Simulation summary

HO2 adsorbed on the bare (111) facet of Cu, associative (non-dissociative) adsorption at 1.14 nm⁻² by rev-vdW-DF2 (remark: at best metastable, as a reacted form is lower in r2SCAN+rVV10) => shortest bond from adsorbate O to surface Cu 1.98 Å